HSE gives an additional H2O unit in noncrystalline Ga$_2$O$_3$ (present as the molecule or as two hydroxyl species) (remark: a learned potential made the glass; not checked against measurements, and a related check on crystals missed) a σ(E$_{2OH}$ − E$_{molecular}$) at sites beside voids of 0.33 eV.
HSE gives a single H₂O (molecular or dissociated into 2 OH) in a-InZnO (In:Zn = 2:1) (remark: a learned potential made the glass; not checked against measurements, and a related check on crystals missed) a σ(E$_{2OH}$ − E$_{molecular}$) at sites beside voids of 0.39 eV.